DFT results

* HfAuAl (P63/mmc, hexagonal): SCAN (remark: doubtful: it includes the strain energy of another functional's geometry) relative energy vs. the F-43m polymorph 55.13 meV atom⁻¹